| crystal | symmetry | system | functional | remark | result |
|---|---|---|---|---|---|
| Y₂Ru₂O₇ (yttrium ruthenium oxide) | Fd-3m | neutral missing oxygen atom (next to 4 Y), calculated in a cell of 44 atoms | r2SCAN | - | density of states within about 0.4 eV of the Fermi level 0.239 states/eV per atom; spin polarisation near the Fermi level -99.27 % |
| TiTaGe₂Si₂ | F222 | - | r2SCAN | - | density of states within about 0.4 eV of the Fermi level 0.281 states/eV per atom |
| ZrMoN2 | P3m1 | neutral N vacancy, under -0.5% of biaxial strain in the (0001) plane (on the ordered crystal's own axes), 36-atom cell | LDA | - | density of states within about 0.4 eV of the Fermi level 0.429 states/eV per atom |
| NbTaC₂ (niobium tantalum carbide) | P4/mmm | lead on the tantalum site, 1/8 substitution | PBE | - | density of states within about 0.4 eV of the Fermi level 0.351 states/eV per atom |
| BaSrSb₆ (barium strontium antimonide) | P4/mmm | - | r2SCAN | doubtful | density of states within about 0.4 eV of the Fermi level 0.567 states/eV per atom |
| HfZrN2 | P4/mmm | neutral Zr vacancy, 32-atom cell | PBE | doubtful | density of states within about 0.4 eV of the Fermi level 0.312 states/eV per atom |
| FeCo3 | Fm-3m | - | PBEsol | - | density of states within about 0.4 eV of the Fermi level 1.273 states/eV per atom; spin polarisation near the Fermi level -72.54 %; largest spin moment on one atom 2.572 μB; energy of mixing from Fe and Co in the Im-3m structure -25.96 meV/atom |
| HFeSe2 | Pnma | - | PBEsol | - | density of states within about 0.4 eV of the Fermi level 0.625 states/eV per atom |
| NaBiH₆ (sodium bismuth hydride) | R-3 | tin on the bismuth site, 1/4 substitution | PBE+D3 | - | density of states within about 0.4 eV of the Fermi level 0.164 states/eV per atom |
| SnGe | P-3m1 | Sb substituting for Ge, 1 in 18 | r2SCAN | - | density of states within about 0.4 eV of the Fermi level 0.213 states/eV per atom |
| GeSi₇ | R3 | - | PBEsol | - | density of states within about 0.4 eV of the Fermi level 0.147 states/eV per atom |
| Y-Ti-Ga compound YTi₂Ga₄ | I4/mmm | - | r2SCAN | - | density of states within about 0.4 eV of the Fermi level 0.723 states/eV per atom |
| W2Mo5 | C2/m | Cr substituting for Mo (site 3 of 3), 1 in 20 | r2SCAN | - | density of states within about 0.4 eV of the Fermi level 0.547 states/eV per atom |
| Ti₂MoSi₆ (titanium molybdenum silicide) | C222 | tungsten on the molybdenum site, 1/4 substitution | PBEsol | - | density of states within about 0.4 eV of the Fermi level 0.310 states/eV per atom |
| In4Sn3Pb | I-42m | - | PBEsol | - | density of states within about 0.4 eV of the Fermi level 0.533 states/eV per atom; energy of mixing from InSn and InPb in the I-4m2 structure -0.992 meV/atom |
| TaWSSe₃ | P3m1 | neutral missing sulfur atom, calculated in a cell of 24 atoms | r2SCAN+D3(BJ) | - | density of states within about 0.4 eV of the Fermi level 0.382 states/eV per atom |